First-principles data

Task: estimate the TASK result for a complex of added fluorine and a trivalent carbon center (back-bonded to three Si) near the interface in structural model 3 of SiO₂-covered polar-face 4H-SiC (0.9 Å into the 4H-SiC from its (0001̄) carbon-face interface with SiO₂ (interface 2)) (remark: one site in one model; a metastable level in HSE06; a lower structure may be missing; a nearby site is lower; a lower state of another sort isn't counted; includes a wider rearrangement of the stack; the same calculation in HSE06 missed its lab check).
Answer: position of the -1/-2 charge transition level relative to the valence-band maximum of 4H-SiC 2.31 eV